First-principles data

## Nb14WFe [P4/mmm]
HISS results
density of states N(E) averaged over approximately E_F ± 0.4 eV: 0.927 states/eV per atom

## GdPd₂O₄ [I4₁/a, #88], Cᵢ[0], 28-atom cell
DFT (PBEsol) results
density of states N(E) averaged over approximately E_F ± 0.4 eV: 0.285 states/eV per atom
spin polarization around the Fermi energy: 4.52 %
cell spin magnetic moment: 27.89 Bohr magnetons
maximum local spin moment: 6.851 Bohr magnetons

## Mo2AlC [R3m], (11-20) surface, 9.0 Å film
DFT-LDA results
remark: doubtful: it includes the strain energy of another functional's geometry
E_surf: 2.92 J m-2

## HfAsP [P4/nmm], Sc substituting for Hf, 1 in 8
DFT (PBEsol) results
density of states N(E) averaged over approximately E_F ± 0.4 eV: 0.333 states/eV per atom